formula & space group & method & remark & result & observed \\
\hline
monoclinic Sr$_2$Pt$_2$In & C2/c, No. 15 & r²SCAN+rVV10 & - & crystal elongation from the Wulff construction 1.03; equilibrium crystal shape (ECS) flatness 1.01; area fraction of the dominant facet family in the Wulff shape 16 %; area-weighted mean surface energy from the Wulff construction 0.997 J/m²; 5 nm particle formation energy -0.702 eV atom⁻¹; sphericity Ψ of the equilibrium particle shape 0.96 & - \\
monoclinic Bi$_3$GaTa$_{12}$O$_{36}$ & Cm, No. 8 & r²SCANh & - & theoretical E$_{gap}$ with SO coupling 4.09 eV; crystal density 8.61 g/cm^3; E$_{compound}$ − E$_{competing}$ phases 50 meV per atom & - \\
trigonal CrMnSb$_2$ & P$\bar{3}$m1, No. 164 & r2SCAN & - & compression modulus 66 GPa & - \\
orthorhombic MnPd$_2$ & Pnma, No. 62 & r²SCAN, with faces that a learned potential relaxed and DFT didn't & - & E$_f$ (5 nm NP, from slabs relaxed by MLIP, not DFT) -0.244 eV atom⁻¹ & - \\
brownmillerite-type Ca$_2$Al$_2$O$_5$ & - & r2SCAN & - & crystal density 3.50 g/cm^3; E$_{compound}$ − E$_{competing}$ phases -1 meV per atom; cohesive energy of the solid 6.15 eV atom⁻¹ & density = 3.481 g/cm³ (X-ray density) \\
tetragonal Pd$_2$AgAl (001) & P4/mmm, No. 123 & r2SCAN & - & oxygen adsorption energy calculated with the r²SCAN functional 1.47 eV; ΔE$_{ads}$(OH) at the r²SCAN level 0.27 eV; difference in adsorption energy (O minus OH) at the r2SCAN level 1.20 eV & - \\
rhombohedral ordered Mg$_{0.5}$Hg$_{0.5}$Te & R3m, No. 160 & r2SCAN & - & crystal density 5.76 g/cm^3; E$_{compound}$ − E$_{competing}$ phases 11 meV per atom; cohesive energy of the solid 2.30 eV atom⁻¹ & - \\
triclinic MnZr$_7$Mo$_8$O$_{32}$ & P1, No. 1 & HSE06 & the magnetic order is undecided & magnetic moment per atom 0.19 Bohr magnetons per atom & - \\
trigonal YMg$_2$Si$_2$ (0001) & P$\bar{3}$m1, No. 164 & r2SCAN & - & specific surface energy 0.78 J/m² & - \\
orthorhombic BaSc$_2$S$_4$ & Pnma, No. 62 & evGW0 & - & theoretical VBM–CBM gap 3.04 eV & - \\
tetragonal ordered Hg$_{0.5}$Cd$_{0.5}$O & I$\bar{4}$2d, No. 122 & r2SCAN & - & crystal density 8.42 g/cm^3; E$_{compound}$ − E$_{competing}$ phases 159 meV per atom; cohesive energy of the solid 2.50 eV atom⁻¹; DOS at E$_F$ 0.02 per eV per atom & - \\
PbSb2O6-type SrSb2O6 & P-31m & r²SCAN+rVV10 & - & modulus of rigidity (G) 52 GPa; E 133 GPa & - \\